Computed values

r2SCAN+rVV10 run on single Cu adatom on the Ru(0001) surface whose outermost layer is one-quarter Pd (remark: the added element's arrangement is assumed) finished: d(ad–Ru), shortest, most stable site = 2.50 Å, Δz from the clean surface's topmost atom, at the most stable binding site = 1.73 Å, Bader charge at the lowest-energy site = 0.07 e, absolute value of the Hirshfeld-projected spin moment on the adatom, most stable site = 0.00 μ_B